Calculated properties

[SevenNet-0 (machine-learned potential)] titanium molybdenum carbide TiMoC in P3m1, No. 156: formation enthalpy = -0.55 eV atom⁻¹
[r2SCAN] calcium copper sulfide CaCu2S2 in I4/mmm, No. 139: stiffness matrix element C11 = 160.4 GPa, stiffness matrix element C12 = 31.19 GPa, stiffness matrix element C13 = 50.76 GPa, stiffness matrix element C33 = 153.6 GPa, stiffness matrix element C44 = -0.87 GPa
[vdW-DF-cx] LiNbO3-type LiTaO3 (remark: doubtful): direction-averaged hole mass mh (harmonic mean) = 1.855 mₑ
[r2SCAN] gold germanide Au2Ge in Fd-3m, No. 227: theoretical bandgap energy = 0.00 eV
[LDA] PbSrZr2O6 in Cmmm: theoretical minimum direct band gap = 3.053 eV
[r2SCAN] Li2BiSbO6 in P4/m, No. 83: direction-averaged hole mass mh (harmonic mean) = 1.588 mₑ
[LDA (VWN)] isoferroplatinum (Pt3Fe) (remark: not the ground state): DOS within ~0.2 eV of EF = 1.226 states/eV per atom, ⟨vF⟩ = 2.932 10⁵ m/s, spin polarisation in the vicinity of the Fermi level = -38.41 %, maximum local spin moment = 3.191 μB; vs lab value: ordered moment = 3.3 μB (Cu3Au type, for Fe, 0 K, saturation moment)
[WC] Sn4C3Ge in R3m, No. 160: DOS within ~0.2 eV of EF = 0.194 states/eV per atom
[PBE+D3] lead tin oxide PbSnO2 in P4mm, No. 99, -2% uniaxial strain along [001]: lowest zone-centre optic mode frequency (negative when imaginary) = 95.53 1/cm
[SCAN] NiPt intermetallic in R-3m, No. 166: theoretical bandgap energy = 0.00 eV; vs lab value: Pt0.5Ni0.5 (alloy, disordered fcc, Fm-3m): band gap = 0 eV (a metal, no gap)
[PET-MAD-S 1.6 (machine-learned potential)] Rb4PtPdC4 in P-3m1, +3% biaxial strain in the (0001) plane, other dimensions held: lowest zone-centre optic mode frequency (negative when imaginary) = 34.01 1/cm
[B3LYP] NaPO3 in R-3c, No. 167: theoretical minimum direct band gap = 3.758 eV